Within optB88-vdW//rev-vdW-DF2, the splitting of surface-bound HI into hydrogen and iodine adatoms on the (0001) face of ruthenium already carrying 2.9 CH₂CHCH₂ per square nanometer (1.02 nm² cell) (remark: not checked against measurements) is found to have a ΔE of reaction with adsorbates at infinite separation of -2.30 eV.
the surface reaction H₂(ads) → 2 H(ads) on Rh(211) with 2.2 preadsorbed EtCp ligands per nm² (1.78 nm² cell) was studied in optB88-vdW//rev-vdW-DF2 (remark: not checked against measurements; it may split as it lands; the search may have missed a lower arrangement of the layer), where its ΔE of reaction with adsorbates at infinite separation equals -0.74 eV.
Within rev-vdW-DF2, the reaction MoCp2* + H* → Mo(Cp)* + CpH* on Si-terminated hexagonal MoSi2(10-11) (remark: this method puts whole depositions too far uphill; the surface itself rearranges) is found to have a ΔE of reaction with adsorbates at infinite separation of -0.16 eV.
Within r²SCAN+rVV10//rev-vdW-DF2, the reaction Al(acac)I* → AlI* + acac* on Al-terminated NiAl(100) (acac: acetylacetonate) (remark: this method puts whole depositions too far uphill) is found to have a ΔE of reaction with adsorbates at infinite separation of 0.22 eV.
Within RPBE//rev-vdW-DF2, SiH₂Cl₂(ads) → SiH₂Cl(ads) + Cl(ads) on TiSi₂(111) (C54 phase, Si termination, I precoverage 5.9 nm⁻²) (1.36 nm² cell) (remark: not checked against measurements; the surface itself rearranges; the layer rearranges into a lower form than its reference; the layer has a lower arrangement that the search missed) is found to have a ΔE of reaction with adsorbates at infinite separation of 1.15 eV.
Within rev-vdW-DF2, the surface step Hacac(a) → acac(a) + H(a) on a CoSi₂(110) slab terminated by both Co and Si (Hacac: acetylacetone (enol), acac: acetylacetonate) (remark: not checked against measurements) is found to have a ΔE of reaction with adsorbates at infinite separation of -0.42 eV.
Within RPBE//rev-vdW-DF2, the dissociation of HCN* into CN* and H* on the Si-terminated Mo₃Si(110) surface precovered with 17.7 Si atoms/nm² (1.35 nm² cell) (remark: not checked against measurements; the surface itself rearranges; the layer rearranges into a lower form than its reference; the search may have missed a lower arrangement of the layer) is found to have a ΔE of reaction with adsorbates at infinite separation of 0.69 eV.
H elimination from adsorbed SiH₃CH₃ to adsorbed SiH₂CH₃ on Si-terminated RhSi(011) (MnP-type, lattice axes b < a < c) carrying 20.2 Rh/nm² (1.58 nm² cell) was studied in rev-vdW-DF2 (remark: not checked against measurements; it may split as it lands), where its ΔE of reaction with adsorbates at infinite separation equals -2.09 eV.